Calculated properties

monticellite (CaMgSiO4) (Pnma)
functional: derived from diffusion Monte Carlo on cohesion (with LDA's fixed nodes) and from the RPA on formation and cohesion (on r2SCAN's orbitals)
RPA underestimation of the cohesive energy: 0.31 eV/atom

monoclinic Ca1 Cu1 K1 Mg2 O12 V3 (C2/c, no. 15)
functional: r2SCAN+U
shear modulus of elasticity: 41.6 GPa
tensile modulus: 109 GPa

tetragonal Fe1 Ir1 O4 (I4$_{1}$md, no. 109)
functional: r2SCAN+U
calculated band gap: 0.0 eV

monoclinic Co1 Mn3 P4 (Pm, no. 6)
functional: r2SCAN meta-GGA
formation energy: -0.5 eV/atom

cubic Mn1 Pt7 (Fm$\bar{3}$m, no. 225)
functional: r2SCAN meta-GGA
crystallographic density D$_{x}$: 19.44 g/cc
formation energy ΔE$_{cp}$ relative to the most competing phases: -2 meV atom⁻¹
cohesive energy (E$_{coh}$): 5.65 eV/atom
N(E$_{F}$): 1.15 per eV per atom

(310)-oriented orthorhombic Cu2 Pb1 S1 Se2 surface (Cmc2$_{1}$, no. 36)
functional: r2SCAN meta-GGA
E$_{vac}$ − E$_{F}$: 5.0 eV

orthorhombic F5 Ga1 Mg1 (C222$_{1}$, no. 20), gap: G0W0, wavelength: 157, thickness: 500
functional: r2SCAN meta-GGA
calculated Kane energy at the minimum direct band gap: 4.19 eV

orthorhombic Mn3 Rb2 S4 (Ibam, no. 72)
functional: HSE06 hybrid DFT
calculated band gap: 3.5 eV